Computed values

Calculations on a Mg_{Ga}-O_{As} pair in zincblende GaAs (ground-state structure at each charge state q) with DD-r²SCAN yield a relaxation volume (charge state -2, electron reservoir at the VBM) of -14.0 Å³, a relaxation volume at charge -2, Fermi level at the bottom of the conduction band of -50.3 Å³, a lower bound over defect orientations of the formation energy change per unit tensile biaxial strain in the (001) plane, charge -2, Fermi level at VBM of 31 meV/%, a (dE_f/dε_∥)_max over orientations, (001) biaxial strain, tension positive, q = -2, EF = E_VBM of 163 meV/%, a dE_f/dε for uniaxial stress ∥ [110] (ε > 0 in tension, q = -2, EF = E_VBM, min. over orientations) of -33 meV/% and a max. dE_f/dε over orientations (uniaxial stress ∥ [110], tensile ε > 0, q = -2, EF = E_VBM) of 98 meV/%.
Calculations on the etch step (*Si)SiBr3 + Br(g) → *Si• + SiBr4(g) (Br• breaking the last Si-Si back bond; once the site has reacted with 2 HBr) on Si(100)-(2×1), with one H on each dimer atom (1.18 nm² cell) with r²SCAN+rVV10 (remark: not checked against measurements; the path was followed in a higher electronic state) yield a desorption energy of the product molecule of 0.41 eV.